Crystal, Theory, Remark, Result
a-(Al2O3)0.471(SiO2)0.529, r²SCAN+rVV10, a learned potential made the glass, mass density 2.817 g/cm³; modulus of elasticity 112 GPa; average cation CN 4.30; avg. bond length 1.741 Å; ΔEf -3.09 eV/atom
a-(ZnO)0.793(In2O3)0.115(Ga2O3)0.034(SiO2)0.057, r²SCAN+rVV10, a learned potential made the glass, mass density 5.655 g/cm³; modulus of elasticity 92.3 GPa; average cation CN 4.42; avg. bond length 2.003 Å; ΔEf -1.71 eV/atom
a-(Al2O3)0.355(HfO2)0.387(La2O3)0.169(Y2O3)0.089, r²SCAN, a learned potential made the glass, static relative permittivity 15.7
a-Si0.62Al0.26Ca0.12O1.339N0.274, r²SCAN+rVV10, a learned potential made the glass, mass density 2.687 g/cm³; modulus of elasticity 101 GPa; average cation CN 4.37; avg. bond length 1.836 Å; ΔEf -2.70 eV/atom
amorphous Si58Al33Sr9 oxide, r²SCAN, a learned potential made the glass, static relative permittivity 5.92
a-(SiO2)0.83(Al2O3)0.17, r²SCAN+rVV10, a learned potential made the glass, mass density 2.374 g/cm³; modulus of elasticity 74.1 GPa; average cation CN 4.05; avg. bond length 1.662 Å; ΔEf -3.00 eV/atom
amorphous Si27Al21Te52 oxide, r²SCAN, a learned potential made the glass, static relative permittivity 11.6
a-C29H28Si27N16 (density 2.484 g/cm³), r²SCAN, a learned potential made the glass, static relative permittivity 8.49
"a-In2O3–Ga2O3–SnO2 (43.2 mol% In2O3, 26.3 mol% Ga2O3, 30.5 mol% SnO2)", r²SCAN with HSE06's shift, a learned potential made the glass, refractive index at 633 nm 2.060
amorphous La72Ti19Nb9 oxide, r²SCAN+rVV10, a learned potential made the glass, mass density 5.850 g/cm³; modulus of elasticity 87.5 GPa; average cation CN 6.57; avg. bond length 2.358 Å; ΔEf -3.61 eV/atom
amorphous In37Sn30Si22Zn11 oxide, r²SCAN+rVV10, a learned potential made the glass, mass density 5.707 g/cm³; modulus of elasticity 102 GPa; average cation CN 5.22; avg. bond length 2.023 Å; ΔEf -2.02 eV/atom
a-Ge23As18Sb18Se41 (at.%), r²SCAN, a learned potential made the glass, static relative permittivity 17.8
Fe81B14C5 amorphous alloy (at.%), r²SCAN, a learned potential made the glass, mass density 7.359 g/cm³; average coordination number Z 12.0; avg. bond length 2.483 Å; ΔEf 0.0822 eV/atom
a-(La2O3)0.331(Al2O3)0.282(HfO2)0.387, r²SCAN+rVV10, a learned potential made the glass, mass density 6.127 g/cm³; modulus of elasticity 108 GPa; average cation CN 5.92; avg. bond length 2.217 Å; ΔEf -3.59 eV/atom
amorphous Zr80Al20 oxynitride with 44% N, r²SCAN, a learned potential made the glass, static relative permittivity 26.3
a-Si15Te27.2Se57.8 (at.%), HSE, a learned potential made the glass, calculated band gap excluding tail states 1.88 eV
a-Sb49Se51 (at.%), r²SCAN with HSE06's shift, "a learned potential made the glass; this method failed a lab check: Tauc gap, between like materials", calculated Tauc gap 0.923 eV
a-(La2O3)0.79(Y2O3)0.21, r²SCAN, a learned potential made the glass, static relative permittivity 24.0
a-Ge23Te39Se38 (at.%), r²SCAN with HSE06's shift, "a learned potential made the glass; this method failed a lab check: Tauc gap, between like materials", calculated Tauc gap 1.01 eV
"a-SiYAlON (22.8 at.% Si, 11.6 at.% Y, 5.6 at.% Al, 37.2 at.% O and 22.8 at.% N)", HSE, a learned potential made the glass, calculated E_gap (incl. tail states) 4.42 eV
amorphous Ge43As20Te19Se18, r²SCAN with HSE06's shift, "a learned potential made the glass; this method failed a lab check: Tauc gap, between like materials", calculated Tauc gap 0.563 eV
"a-SnO2–ZnO–In2O3 (60.1 mol% SnO2, 36.3 mol% ZnO, 3.6 mol% In2O3)", r²SCAN with HSE06's shift, a learned potential made the glass, refractive index at 633 nm 2.075
amorphous Ge37Sb24Se39, r²SCAN+rVV10, a learned potential made the glass, mass density 5.177 g/cm³; modulus of elasticity 33.4 GPa; average coordination number Z 3.03; avg. bond length 2.576 Å; ΔEf -0.0484 eV/atom
a-(SiO2)0.87(Y2O3)0.13, r²SCAN with HSE06's shift, a learned potential made the glass, calculated Tauc gap 6.65 eV; refractive index at 633 nm 1.594
a-Al0.71Hf0.29O1.388N0.172, r²SCAN+rVV10, a learned potential made the glass, mass density 5.407 g/cm³; modulus of elasticity 154 GPa; average cation CN 5.00; avg. bond length 1.927 Å; ΔEf -3.12 eV/atom
amorphous Zr53Y25W22, r²SCAN, a learned potential made the glass, mass density 7.730 g/cm³; average coordination number Z 12.2; avg. bond length 3.215 Å; ΔEf 0.254 eV/atom
a-Ge7Te77S16 (at.%), r²SCAN with HSE06's shift, a learned potential made the glass, refractive index at 1550 nm 4.360
a-Ge16Sb21Se40S23 (at.%), r²SCAN, a learned potential made the glass, static relative permittivity 13.4
a-Ge31Sb15Te54 (at.%), r²SCAN, a learned potential made the glass, static relative permittivity 32.5
a-As37Te29Se34 (at.%), r²SCAN with HSE06's shift, a learned potential made the glass, refractive index at 1550 nm 3.471
amorphous Al43Ge42Si10Ga5 oxide, r²SCAN+rVV10, a learned potential made the glass, mass density 3.591 g/cm³; modulus of elasticity 89.0 GPa; average cation CN 4.32; avg. bond length 1.776 Å; ΔEf -2.43 eV/atom
Fe67Hf13Co10B10 amorphous alloy (at.%), r²SCAN, a learned potential made the glass, mass density 9.086 g/cm³; average coordination number Z 12.3; avg. bond length 2.596 Å; ΔEf 0.00717 eV/atom